DFT results

Crystal, Space group, Functional, Remark, Result
La3Ni2O7, Cmcm, r2SCAN+U, -, stiffness matrix element C44 83.7 GPa; stiffness matrix element C55 66.3 GPa; stiffness matrix element C66 63.9 GPa
K2ReBr4F2, C2/m, r2SCAN+rVV10, -, conduction-band effective mass 10.00 m_0
CsFeBP3O11, Pnma, r2SCAN+U, -, d ln M/d ln V 0.01; bulk modulus of elasticity 89.3 GPa
Pb3FeF9·H2O, "P-1, triclinic", r2SCAN+U, -, stiffness matrix element C24 1.9 GPa; stiffness matrix element C25 2.1 GPa; stiffness matrix element C26 4.3 GPa; stiffness matrix element C34 0.3 GPa; stiffness matrix element C35 6.6 GPa; stiffness matrix element C36 0.0 GPa
Ca(OH)I·4H2O, "P-1, triclinic", r2SCAN+SOC, -, spin-orbit-induced spin splitting in the valence band 0.00 meV; linear spin-splitting coefficient for holes 0.00 eV Å; magnitude of the conduction-band spin splitting 0.00 meV; spin-splitting strength α in the conduction band 0.00 eV Å
Ca2Ir2GeSi, P4mm, DFT (r2SCAN), -, cell volume per atom 20.0 Å3/atom
SiO2, "C2221, orthorhombic", r2SCAN+SOC, -, spin-orbit-induced spin splitting in the valence band 0.00 meV; magnitude of the conduction-band spin splitting 0.00 meV
NdPO4, "P21/c, monoclinic", r2SCAN shifted to the HSE06 gap, 4f levels left out, "direct absorption edge (α = 1 μm⁻¹) 7.70 eV; theoretical energy difference ΔE (absorption onset minus band gap) 0.21 eV; direct absorption edge (α = 10 μm⁻¹) 7.96 eV; coefficient of direct absorption for 589 nm light 0.00 per μm; ideal solar cell efficiency η (thickness L = 0.5 μm, direct absorption) 0.0 %"
La2MnNi3Sb4, "P-4m2, tetragonal", DFT (r2SCAN), -, magnetization M 0.00 μB per atom
ScNi6Si6, "P6/mmm, hexagonal", DFT (r2SCAN), -, wavelength at the reflectance minimum 480 nm; minimum reflectance of the dip 41 %
Sc4AsSe4, "I4/m, tetragonal", DFT (r2SCAN), -, Sc-3d N(E_F) per eV per Sc atom 0.59; As-4s N(E_F) per eV per As atom 0.001; As-4p N(E_F) per eV per As atom 0.064; Se-4p N(E_F) per eV per Se atom 0.046
monoclinic Li2MnO3, -, r2SCAN+U shifted to the HSE06 gap, -, "direct absorption edge (α = 1 μm⁻¹) 4.23 eV; theoretical energy difference ΔE (absorption onset minus band gap) 0.03 eV; direct absorption edge (α = 10 μm⁻¹) 4.26 eV; coefficient of direct absorption for 589 nm light 0.00 per μm; ideal solar cell efficiency η (thickness L = 0.5 μm, direct absorption) 0.0 %"
RbAg4Br7, "Immm, orthorhombic", r2SCAN+rVV10, -, density of states at the Fermi level 0.43 per eV per atom
Pd5Si, "C2/m, monoclinic", DFT (r2SCAN), -, average QTAIM atomic volume of Pd 15.4 Å3; average QTAIM atomic volume of Si 10.3 Å3
YZrGe, "P4/nmm, tetragonal", DFT (r2SCAN), -, bulk modulus 87 GPa
InTeBr, "P21/c, monoclinic", r2SCAN+rVV10, -, bulk modulus 18 GPa
Ba3Fe2WO9, "P-3m1, trigonal", hybrid DFT (HSE06), -, theoretical min. direct gap 3.79 eV; theoretical band gap with SOC 3.65 eV
HoAsO4, I41/amd, DFT (r2SCAN), -, K/G 2.32; speed of longitudinal sound waves 5.98 km/s; S-wave velocity V_S 3.13 km/s; mean acoustic wave velocity 3.50 km/s; Debye temp. 445 K; minimum lattice thermal conductivity 1.2 W m-1 K-1
BaEr2ZnO5, "Pnma, orthorhombic", DFT (r2SCAN), -, distance between the nearest zinc and oxygen atoms 1.97 Å; distance between the nearest erbium and oxygen atoms 2.27 Å; distance between the nearest barium and oxygen atoms 2.70 Å
SrCeAsP, "R3m, rhombohedral", r2SCAN+rVV10, -, theoretical min. direct gap 0.80 eV
Mn3F8·12H2O, "P-1, triclinic", r2SCAN+U+rVV10 shifted to the HSE06 gap, -, long-wavelength limit of the optical refractive index n_∞ 1.48; high-frequency dielectric constant ε_∞ 2.18; n(589 nm) 1.50; long-wavelength birefringence 0.089; refractive-index anisotropy at 589 nm 0.112; Abbe number (ν_d) 16
C7H7NO5, "P21/c, monoclinic", r2SCAN+rVV10, -, formation enthalpy -0.52 eV atom⁻¹
CsNaSiS3, P-1, hybrid DFT (HSE06), -, theoretical E_g 4.21 eV
BaNdAgTe2Se, Cmcm, hybrid DFT (HSE06), 4f levels left out, theoretical min. direct gap 1.89 eV; theoretical band gap with SOC 1.24 eV; theoretical minimum direct band gap with spin-orbit coupling 1.70 eV